Calculated properties

the gas-phase dissociative electron attachment e⁻ + SbFBr2 → SbBr2⁻ + F; B2GP-PLYP-D3(BJ)//ωB97X-D3(BJ) (remark: not checked against measurements; a ground state's spin is unsure); thermochemical onset at 0 K 2.54 eV
dissociative electron ionisation of an isolated RuF(CO)2 molecule into RuF(CO)⁺, neutral CO and 2 outgoing electrons; PBE0-D3(BJ)//ωB97X-D3(BJ) (remark: not checked against measurements; a ground state's spin is unsure); thermochemical onset at 0 K 11.15 eV
the gas-phase ion-pair formation e⁻ + W(CO)2(NH3) → W(CO)(NH3)⁻ + CO⁺ + e⁻; r2SCAN-D4//ωB97X-D3(BJ) (remark: not checked against measurements); thermochemical onset at 0 K 15.78 eV
AlI2 + Br⁻ channel of DEA to gaseous AlBrI2; CCSD(T)//ωB97X-D3(BJ) (remark: not checked against measurements); thermochemical onset at 0 K 0.86 eV
gas-phase dissociative electron attachment e⁻ + ZnEt(NHMe) → Zn(NHMe)⁻ + C2H5; CCSD(T)//ωB97X-D3(BJ) (remark: not checked against measurements); thermochemical onset at 0 K 1.83 eV
BeBr(g) + e⁻ → Be(g) + Br⁻(g); ωB97M-V//ωB97X-D3(BJ) (remark: not checked against measurements); thermochemical onset at 0 K -0.21 eV
IrOF + F⁻ channel of DEA to gaseous IrOF2; ωB97M-V//ωB97X-D3(BJ) (remark: not checked against measurements); thermochemical onset at 0 K -0.07 eV
gas-phase dissociative electron attachment e⁻ + SnEt3 → SnEt2⁻ + C2H5; ωB97M-V//ωB97X-D3(BJ) (remark: not checked against measurements); thermochemical onset at 0 K 0.73 eV